Simulation summary

hydroxylated wurtzite ZnO(0001) with a bridging OH density of 5.6 × 10¹⁴ cm⁻², surface O atom (bonded to H and Zn, and to Al of the adsorbate; donating an H bond to O; 0.7 Å above the adsorbate-free surface's top heavy atom) beside reacted AlMe3 (split into C2H6Al (on O) and CH3 (on Zn)), 0.92 nm⁻² coverage
functional: r²SCAN ΔSCF on r²SCAN+rVV10 geometries
remark: its lab check passed, but had no case like this; the slab has an unscreened polarization field; other products may be lower
final-state relaxation term in BE(O 1s) − BE(substrate O 1s): 1.39 eV

gaseous Mn(CF3)(CO)5, name: pentacarbonyl(trifluoromethyl)manganese
functional: ωB97X-D3(BJ)
Mn partial atomic charge (Hirshfeld): -0.06 e
Hirshfeld charge of the trifluoromethyl group: -0.26 e
minimum Hirshfeld charge on a single CO ligand: 0.02 e
most positive carbonyl ligand charge (Hirshfeld): 0.07 e

tetragonal hafnium silicate (I4_1/amd, #141), Ti interstitial (Ti_{i})
functional: DD-RSH-CAM
remark: a lower state may be missing; less sure for a partly filled d or f shell; this method missed its lab check
(+/−) thermodynamic transition level above the valence band edge: 6.61 eV
(+/−) thermodynamic transition level below the conduction band edge: 2.28 eV
(−/2−) thermodynamic transition level above the valence band edge: 6.91 eV
(−/2−) thermodynamic transition level below the conduction band edge: 1.99 eV

hydroxylated (-111) surface of monoclinic HfO2 with 2.3 terminal OH/nm² and 2.3 bridging OH/nm², band of the O-H stretch of OH bonded to Hf (one mode per cell) at the reacting site before the step O-H* + MoF6 → O-MoF5* + HF, 1.3 nm² per periodic cell
functional: r²SCAN+rVV10
remark: such values missed their lab check in r2SCAN+rVV10; other bonds also changed, which the equation doesn't show
harmonic wavenumber: 3808 cm-1
fundamental frequency in the Morse oscillator model: 3622 cm-1
harmonic frequency ω of the deuterated analog (D for H): 2771 cm-1

non-crystalline LaAlO3, reaction Al-O + NH3 → Al-NH2 + H-O of one molecule with one Al-O bond, for one 1.78 Å Al–O bond chosen for a low-energy transition state, attacked Al bonded to 4 O, leaving O bonded to 2 Al and 2 La at 99°, 109° and 136° to that bond
functional: r²SCAN+rVV10
remark: a learned potential made the glass
calculated Eg(Γ) before the molecule arrives: 4.14 eV
calculated zone-center band gap of the supercell with the intact molecule next to the reaction site: 4.24 eV
calculated electronic gap of the cell at k = 0 in the transition state (TS): 4.26 eV
calculated Γ-point band gap of the product supercell: 4.12 eV

cubic boron nitride (F-43m, #216), Si–vacancy complex (Si_{B}–V_{N}), charge +1, spin 1/2, about Cs symmetry, nucleus: B with 4 N at 1.56 to 1.57 Å, 2.49 Å from the atom with the most spin, mean of 2 alike
functional: DD-PBE0 on HSE06 geometries
isotropic hyperfine parameter a for ¹¹B: 8.33 MHz
¹¹B anisotropic hyperfine constant b (A∥ = a + 2b): 1.35 MHz
¹¹B quadrupolar coupling constant CQ: 0.24 MHz
N↑ − N↓ in the atom's Voronoi cell: 0.010 electrons

nickel disilicide, open ledge with line direction [11-2] on the (111)-oriented surface, fluorite structure, unreconstructed, full Si-Ni-Si trilayer termination, single-layer step on vicinal (375), terrace width 9.5 Å, most stable edge in PBEsol at midpoint chemical potentials, lowest-coordinated edge atom 5-fold Si, 1 excess Si per period relative to bulk and terraces
functional: RPBE on rescaled PBEsol geometries
remark: such dipoles came out smaller than the few measured ones
step dipole per period along the edge (positive values lower the work function): -0.250 D

w-aluminum nitride, substitutional Re on the Al site (Re_{Al}), overall spin moment 1 μB when the defect charge is +3, 2 μB when it is +2
functional: DD-r²SCAN + one-dimensional multiphonon theory with HSE06 coupling
remark: from an extrapolated curve; other routes probably dominate; the repulsion is overstated; such values missed their lab check badly, and real capture can be far faster
direct MPE hole capture cross section at 300 K (initial charge +2): 2.2e-24 cm²